A gain peak (mostly the umbrella of CH3 bonded to Si) in the infrared difference spectrum (after less before, reacting groups only, field normal to the surface, 20 cm-1 line width) of the step SiMe3(NMe2) → SiMe3* + NMe2* on bare Cu(100) (1.0 nm² cell) was studied in r²SCAN+rVV10 (remark: not checked against measurements; the product may have lower forms), where its IR band strength gained per cell, quoted for a single line with the same peak height equals 1.3 km/mol.